With HSE06, we obtain for monoclinic GaIn₃Se₄ (Pm) a calculated band gap of 1.12 eV.
Calculations on cubic F₂Sr(111) surface (13.5-Å-thick slab) with PBE yield a mean distance to the nearest neighbour of 2.524 Å, a distance between the film's outermost nuclei of 11.80 Å and a shortest distance between two atoms of 2.517 Å.
With HSE06, we obtain for the (0001) surface of corundum V2O3 (R-3c) (4.7 Å film) a largest spin moment on one atom of 1.479 μB.
Calculations on neutral rhodium on the ruthenium site in tetragonal AlRhRu (I4mm) (27-site supercell) with PBE yield a density of states within about 0.4 eV of the Fermi level of 1.194 states/eV per atom.
Calculations on a neutral N vacancy in Ge3N4 (I-43d) (28-atom cell) with mBJ yield a net spin moment of the cell of 1 μB and a largest spin moment on one atom of 0.140 μB.
With RPBE, we obtain for KNaSbNbO6 (F-43m) a volume of 13.2 Å³/atom.
Calculations on hexagonal CCaFKO₃(11-20) surface (P-6m2) (10.3-Å-thick slab) with PBE yield an ionization potential of 5.69 eV.
With r²SCAN, we obtain for a thin film exposing the (001) face of MoW₂ (thickness ≈ 14 Å, Nb substituted for the outermost W) a density of states within about 0.2 eV of the Fermi level of 0.870 states/eV per atom.
With PBEsol, we obtain for a neutral missing bismuth atom in cubic BiNa₃Se₄ (I-43m) (32-site supercell) (remark: doubtful) a net spin moment of the cell of 0.046 μB and a largest spin moment on one atom of 0.003 μB.
Calculations on neutral hydrogen in an interstitial position in orthorhombic KP₂Pt₂Y (Pmm2) (vs. pure elements, 24 atoms/cell) with PET-MAD-S 1.6 (machine-learned potential) yield a formation energy of 0.40 eV.
With PBE+D4, we obtain for Na substituting for Ca in CaF2 (Fm-3m) (1 in 8) a calculated widest gap near the Fermi level of 7.059 eV and a calculated gap between filled and empty levels of 0.000 eV. Experiment gives undoped CaF2 (Fm-3m) a band gap of 12.6 eV.
With PBEsol, we obtain for orthorhombic Br₂Sr(100) surface (Pnma) (17.3-Å-thick slab) an electron affinity of 2.94 eV.